rev-vdW-DF2 gives solid Pt(cod)(C4F9)2 (C4F9 has SMILES F[C-](F)C(F)(F)C(F)(F)C(F)(F)F) (molecular crystal, space group P-1, 4 formula units per primitive cell) (remark: this method missed its lab check on differences between like compounds; this functional's sublimation energies depend on the pseudopotentials) a static sublimation energy (no vibrations) of 133.5 kJ/mol, a sublimation enthalpy at 298 K (estimated as the static energy minus 2RT) of 128.5 kJ/mol, an energy to separate the crystal into unrelaxed molecules of 145.5 kJ/mol and an energy change of a free molecule on relaxing from its shape in the crystal of -12.0 kJ/mol. PBE0-D4//rev-vdW-DF2 gives solid Co(C13H19N2)2 (C13H19N2 has SMILES CC(C)N=c1cccccc1[N-]C(C)C) (molecular crystal, space group P-1, 2 formula units per primitive cell) (remark: the same calculation in rev-vdW-DF2 missed its lab check on differences between like compounds) a static sublimation energy (no vibrations) of 139.4 kJ/mol, a sublimation enthalpy at 298 K (estimated as the static energy minus 2RT) of 134.4 kJ/mol and a D4 dispersion part of the static sublimation energy of 163.9 kJ/mol. r²SCAN-D4//rev-vdW-DF2 predicts that solid Fe(C15H19O)(C5H5) (C15H19O has SMILES c1c[cH-]c(OC2C3CC4CC(C3)CC2C4)c1) (molecular crystal, space group P21/c, 4 formula units per primitive cell) (remark: the same calculation in rev-vdW-DF2 missed its lab check on differences between like compounds) has a static sublimation energy (no vibrations) of 117.5 kJ/mol, a sublimation enthalpy at 298 K (estimated as the static energy minus 2RT) of 112.5 kJ/mol and a D4 dispersion part of the static sublimation energy of 81.0 kJ/mol. r²SCAN+rVV10//rev-vdW-DF2 gives solid Ir(C12H15Si)(cod) (C12H15Si has SMILES C[Si](C)(C)[c-]1ccc2ccccc21) (molecular crystal, space group Pbca, 8 formula units per primitive cell, hypothetical packing copied from the Co analogue) (remark: the same calculation in rev-vdW-DF2 missed its lab check on differences between like compounds) a static sublimation energy (no vibrations) of 132.8 kJ/mol and a sublimation enthalpy at 298 K (estimated as the static energy minus 2RT) of 127.8 kJ/mol. r²SCAN+rVV10//rev-vdW-DF2 predicts that solid Os(C5Me5)(C6H9O) (C6H9O has SMILES C=C(C)C=C(C)[O-]) (molecular crystal, space group P212121, 4 formula units per primitive cell, hypothetical packing copied from the Ru analogue) (remark: the same calculation in rev-vdW-DF2 missed its lab check on differences between like compounds) has a static sublimation energy (no vibrations) of 120.9 kJ/mol and a sublimation enthalpy at 298 K (estimated as the static energy minus 2RT) of 115.9 kJ/mol. r²SCAN-D4//rev-vdW-DF2 gives the sublimation Al3(CH2SiMe3)6H3(s) → Al3(CH2SiMe3)6H3(g) (CH2SiMe3 has SMILES C[Si](C)(C)[CH2-]) (molecular crystal, space group P21/c, 4 formula units per primitive cell, an ordered model of a disordered crystal) (remark: the same calculation in rev-vdW-DF2 missed its lab check on differences between like compounds) a static sublimation energy (no vibrations) of 142.0 kJ/mol, a sublimation enthalpy at 298 K (estimated as the static energy minus 2RT) of 137.0 kJ/mol and a D4 dispersion part of the static sublimation energy of 113.6 kJ/mol.